DFT results

ZnBeSe2 [P-4m2], electrons
functional: r2SCAN + spin-orbit coupling
Seebeck coefficient at 900 K (doping 1e+18 per cm³): -620 μV/K
Seebeck coefficient at 900 K (doping 1e+19 per cm³): -425 μV/K
Seebeck coefficient at 900 K (doping 1e+20 per cm³): -250 μV/K
Seebeck coefficient at 900 K (doping 1e+21 per cm³): -120 μV/K

CaCu2F8 [I422], holes
functional: r2SCAN + spin-orbit coupling
remark: The undoped crystal's own electrons and holes change the coefficient by 10 μV/K or more up to 10¹⁸ per cm³ at 900 K, and the second set's often at heavier doping and lower temperature too. Those values hang on the gap, and on giving electrons and holes the same relaxation time. r2SCAN usually makes a gap too narrow. HSE06 gives these bands a gap of 3.84 eV; The holes are so heavy that they may hop rather than move in bands, which the calculation assumes
Seebeck coefficient at 900 K (doping 1e+18 per cm³): 862 μV/K
Seebeck coefficient at 900 K (doping 1e+19 per cm³): 686 μV/K
Seebeck coefficient at 900 K (doping 1e+20 per cm³): 488 μV/K
Seebeck coefficient at 900 K (doping 1e+21 per cm³): 288 μV/K

Sr$_4$PdTi$_3$O$_{12}$ [P-1, No. 2], n-type carriers
functional: HSE06 + spin-orbit coupling
Seebeck coefficient at 900 K (doping 1e+18 per cm³): -593 μV/K
Seebeck coefficient at 900 K (doping 1e+19 per cm³): -395 μV/K
Seebeck coefficient at 900 K (doping 1e+20 per cm³): -206 μV/K
Seebeck coefficient at 900 K (doping 1e+21 per cm³): -88 μV/K

orthorhombic Y2TiO5 [Pnma], electrons
functional: r2SCAN + spin-orbit coupling
Seebeck coefficient at 900 K (doping 1e+18 per cm³): -755 μV/K
Seebeck coefficient at 900 K (doping 1e+19 per cm³): -557 μV/K
Seebeck coefficient at 900 K (doping 1e+20 per cm³): -359 μV/K
Seebeck coefficient at 900 K (doping 1e+21 per cm³): -164 μV/K